Simulation summary

Rb2Cu2O3 in Ima2 by r²SCAN+U -> formation energy from the elements -1.08 eV per atom
Ge$_{2}$Te$_{3}$ in R$\bar{3}$m, no. 166 by PBEsol -> formation energy from the elements -0.04 eV per atom
ordered Hf$_{0.875}$Ti$_{0.125}$O$_{2}$ in P1, no. 1 by r2SCAN -> formation energy from the elements -3.70 eV per atom
AgSb$_{2}$As in P4mm, no. 99 by r2SCAN -> formation energy from the elements 0.13 eV per atom
Ge4S5 in C2/m by r²SCAN+rVV10 -> formation energy from the elements -0.21 eV per atom
Cs$_{2}$KGaOS$_{2}$ in P2$_{1}$/c, no. 14 by r2SCAN -> formation energy from the elements -1.51 eV per atom
LiTa$_{2}$B$_{2}$N$_{2}$ in R$\bar{3}$m, no. 166 by optB86b-vdW -> formation energy from the elements -0.93 eV per atom
CaIn$_{3}$Se$_{4}$ in Pm$\bar{3}$m, no. 221 by r²SCAN+rVV10 -> formation energy from the elements -0.99 eV per atom
Ce2O2Te in I4/mmm by r2SCAN -> formation energy from the elements -3.21 eV per atom
CdInGaSnP$_{4}$ in I$\bar{4}$, no. 82 by HSE06+D3 -> formation energy from the elements -0.26 eV per atom
LuYCo$_{4}$ in P$\bar{3}$m1, no. 164, treated as non-magnetic by r2SCAN -> formation energy from the elements 0.03 eV per atom
RaPrCuS$_{3}$ in Pnma, no. 62 by r²SCAN+rVV10 -> formation energy from the elements -1.88 eV per atom
DyAlB$_{4}$ in Pbam, no. 55 by r2SCAN -> formation energy from the elements -0.56 eV per atom
Rb$_{6}$Er$_{8}$O$_{12}$(O$_{2}$)$_{3}$ in P$\bar{1}$, no. 2 by r²SCAN0 -> formation energy from the elements -2.86 eV per atom
Cs$_{2}$TlCuO$_{2}$ in C2/c, no. 15 by r²SCAN+U -> formation energy from the elements -1.09 eV per atom
Ge4SeS3 in P-1 by r²SCAN+D4 -> formation energy from the elements -0.27 eV per atom